formula  symmetry  case  theory  result
SnTiCo  P6<sub>3</sub>/mmc  biaxially strained by +0.5% in the (10-10) plane  PET-OMAD-S (machine-learned potential)  energy relative to the unstrained cell 0.436 meV/atom; mean in-plane stress, positive in tension 0.873 GPa
Al5GaAs4Sb2  P1  +1% biaxial strain in the (100) plane  CHGNet 0.3.0 (machine-learned potential)  energy relative to the unstrained cell 0.671 meV/atom; mean in-plane stress, positive in tension 0.481 GPa
SnPdAg<sub>2</sub>  Pm  [001] axis strained uniaxially by -2%  MACE-MPA-0 (machine-learned potential)  energy relative to the unstrained cell 1.840 meV/atom; uniaxial stress, positive in tension -1.691 GPa
MgZnO2  P-4m2  +5.4% shear strain between [100] and [001]  PET-OMAD-S (machine-learned potential)  energy relative to the unstrained cell 7.005 meV/atom; shear stress 3.514 GPa
BaSrTiPbO6  Pmm2  +1.6% biaxial strain in the (001) plane  DFT-r2SCAN  energy relative to the unstrained cell 6.019 meV/atom; mean in-plane stress, positive in tension 4.207 GPa
Pb4S3Se  R-3m  -2% biaxial strain in the (0001) plane  DFT-PBEsol  energy relative to the unstrained cell 5.375 meV/atom; mean in-plane stress, positive in tension -1.611 GPa
NaMnP  P4/nmm  -1.5% biaxial strain in the (100) plane, other dimensions held  SevenNet-0 (machine-learned potential)  energy relative to the unstrained cell 2.216 meV/atom; mean in-plane stress, positive in tension -1.406 GPa
cubic K2SnBr6  Fm-3m  -1.6% biaxial strain in the (001) plane  DFT-PBEsol  energy relative to the unstrained cell 1.229 meV/atom; mean in-plane stress, positive in tension -0.356 GPa
ZrHf<sub>2</sub>Se<sub>6</sub>  P-3m1  +2.4% biaxial (0001) strain at constant perpendicular cell length  PBE+D3(BJ)  energy relative to the unstrained cell 11.34 meV/atom; mean in-plane stress, positive in tension 3.064 GPa
Cd<sub>2</sub>PbSSe<sub>2</sub>  P-3m1  biaxially strained by +3.6% in the (0001) plane  WC  energy relative to the unstrained cell 17.43 meV/atom; mean in-plane stress, positive in tension 3.191 GPa
cubic gallium monoarsenide  -  biaxially strained by +3% in the (001) plane  Tersoff (force field)  energy relative to the unstrained cell 15.79 meV/atom; mean in-plane stress, positive in tension 3.569 GPa
ordered ZnS<sub>0.5</sub>Te<sub>0.5</sub>  R3m  [0001] axis strained uniaxially by +2.25%  DFT-PBE  energy relative to the unstrained cell 3.169 meV/atom; uniaxial stress, positive in tension 2.021 GPa
1T-hafnium(IV) sulfide  -  biaxially strained by -3% in the (0001) plane  PET-OMAD-S+D3(BJ) (machine-learned potential)  energy relative to the unstrained cell 19.46 meV/atom; mean in-plane stress, positive in tension -5.313 GPa
NbTaY<sub>2</sub>O<sub>8</sub>  C2  biaxially strained by +1% in the (001) plane  SevenNet-l3i5 (machine-learned potential)  energy relative to the unstrained cell 1.400 meV/atom; mean in-plane stress, positive in tension 1.675 GPa
Na4CaCS  P-6m2  +1.5% shear strain between [11-20] and [0001]  DFT-PBEsol  energy relative to the unstrained cell 0.136 meV/atom; shear stress 0.134 GPa
CaMn2As2  P-3m1  +1% biaxial strain in the (0001) plane  SevenNet-0 (machine-learned potential)  energy relative to the unstrained cell 0.819 meV/atom; mean in-plane stress, positive in tension 0.669 GPa